Computed values

Task: estimate the HSE06 hybrid DFT result for Ag2FeBr4 in Cmmm.
Answer: largest spin moment on one atom 3.724 μB

Q: What does HSE06 hybrid DFT give for ordered Mg0.4Cd0.6Te in R3m, rhombohedral?
A: The lattice constant a is 4.617 Å, the lattice constant c is 56.40 Å, the density is 4.899 g/cm³, the mean distance to the nearest neighbour is 2.816 Å, the shortest distance from Te to its first shell of neighbours is 2.800 Å and the longest distance from Te to its first shell of neighbours is 2.844 Å.

Task: estimate the DFT (PBEsol) result for ordered Al1.5In0.5S3 in Cm, monoclinic (+1% biaxial strain in the (001) plane).
Answer: lowest optical phonon at the zone centre (negative if imaginary) 58.62 cm⁻¹, mean electronic relative permittivity 4.548 and long-wavelength refractive index (mean over directions) 2.133

Task: estimate the HSE06 hybrid DFT result for CuZn2GaTe4 in I-42m, tetragonal.
Answer: lowest optical phonon at the zone centre (negative if imaginary) 57.56 cm⁻¹

Q: What does r2SCAN meta-GGA give for ReMoB2 in Amm2, orthorhombic?
A: The volume is 10 Å³ per atom.

Task: estimate the r2SCAN meta-GGA result for CsVOBrCl3 in P1, triclinic.
Answer: lattice constant a 5.426 Å, lattice constant b 6.295 Å, lattice constant c 7.040 Å, density 3.148 g/cm³, mean distance to the nearest neighbour 2.272 Å and shortest distance from Cl to its first shell of neighbours 2.252 Å

Task: estimate the vdW-DF3-opt2 result for Ta2WTi3 in Amm2, orthorhombic (on the lattice of Ta2WMo3).
Answer: density of states within about 0.2 eV of the Fermi level 1.432 states/eV per atom

Q: What does HSE06 hybrid DFT give for CsTaTeO6 in P312, trigonal?
A: The calculated band gap is 3.8 eV.

Task: estimate the LDA+U result for beta-BaHfP2O8.
Answer: calculated smallest direct gap 4.378 eV

Q: What does r2SCAN meta-GGA give for SrAgPO4 in Cmcm, orthorhombic?
A: The volume is 14 Å³ per atom.

Task: estimate the PBEsol on HSE06 bands + SOC result for AlB2N3 in P3m1.
Answer: electron mobility at 300 K (mean over directions) 350.9 cm²/(V s), electron mobility at 300 K (in the basal plane) 294.4 cm²/(V s), electron mobility at 300 K (along c) 463.9 cm²/(V s), hole mobility at 300 K (mean over directions) 40.89 cm²/(V s), hole mobility at 300 K (in the basal plane) 56.70 cm²/(V s) and hole mobility at 300 K (along c) 9.291 cm²/(V s)

Q: What does DFT (PBEsol) give for ordered Rb0.5Cs0.5ScSe2 in P-6m2, hexagonal?
A: The static dielectric constant is 15.

Task: estimate the DFT (PBEsol) result for Hf3TiCN3 in I4mm, tetragonal.
Answer: density of states within about 0.2 eV of the Fermi level 0.295 states/eV per atom, shear modulus (Hill average) 187.1 GPa, Young's modulus (Hill average) 456.2 GPa, elastic constant C11 604.4 GPa, elastic constant C12 111.5 GPa and elastic constant C13 110.7 GPa

Task: estimate the sX-LDA result for ScAlCO in R-3m, rhombohedral.
Answer: calculated band gap 0.9 eV

Task: estimate the HSE06 hybrid DFT result for CaSF6 in C2, monoclinic.
Answer: calculated band gap 6.5 eV

Q: What does HISS give for Sc2SbS in R3m, rhombohedral?
A: The density of states within about 0.2 eV of the Fermi level is 0.545 states/eV per atom and the mean Fermi velocity is 3.519 10⁵ m/s.

Task: estimate the vdW-DF3-opt2 result for Ti2ZrZn in P4mm, tetragonal.
Answer: density of states within about 0.2 eV of the Fermi level 1.065 states/eV per atom and mean Fermi velocity 2.469 10⁵ m/s

Task: estimate the HSE06 hybrid DFT result for Hf2SiO in P63/mmc, hexagonal (+0.5% biaxial strain in the (0001) plane).
Answer: volume 15 Å³ per atom

Q: What does DFT (PBEsol) give for In4Ga3Sb2As5 in R3m, rhombohedral?
A: The shear modulus (Hill average) is 28.53 GPa, the Young's modulus (Hill average) is 73.07 GPa, the elastic constant C11 is 98.12 GPa, the elastic constant C12 is 37.14 GPa, the elastic constant C13 is 30.14 GPa and the elastic constant C33 is 108.0 GPa.

Task: estimate the HSE12s result for Ta2TiMo9 in Immm, orthorhombic.
Answer: calculated band gap 0.0 eV

Task: estimate the DFT-LDA result for ZnInAlSeTe3 in P1, triclinic.
Answer: formation energy -0.4 eV per atom

Task: estimate the HSE06 hybrid DFT result for Ba2LaSbO6 in Fm-3m.
Answer: calculated band gap 5.9 eV

Q: What does DFT (PBEsol) give for SrMnGe in P4/nmm, tetragonal (-2% uniaxial strain along [001])?
A: The net magnetic moment is 0.7 μB per atom.

Task: estimate the AM05 result for BaPd2Sn in R-3m.
Answer: bulk modulus 59 GPa